Ru diffusion along the Σ3(112)[1-10] symmetric tilt GB in bcc Mo by RPBE (remark: the same calculation in r2SCAN missed its lab check) -> migration barrier of the Ru_Mo–V_Mo complex in the [1-10] direction 1.28 eV, migration barrier of the Ru_Mo–V_Mo complex in the [11-1] direction 1.31 eV